crystal; system; functional; remark; O 1s core-level binding energy shift relative to the O average in the defect-free film [eV]
a-InGaO (In:Ga = 1:2); "O atom (neighbours Ga at 1.82 Å (which has 4 O), Ga at 1.87 Å (5 O), Ga at 2.10 Å (5 O); 2.42 Å from the defect) at an O vacancy holding one H (charge -1; as H on metal; the missing O was bonded to 4 Ga; nearest metals Ga at 1.7 Å, Ga at 2.0 Å, Ga at 2.2 Å, Ga at 2.2 Å and Ga at 3.3 Å)"; HSE06 ΔSCF on r2SCAN geometries; "not checked against measurements; a learned potential made the glass; it may ionize in a larger cell; metals trap two of the electrons, and in HSE06 such forms are almost never as stable as charge +1; without the cell's charged background, about 0.2 eV higher per unit of positive charge"; 0.05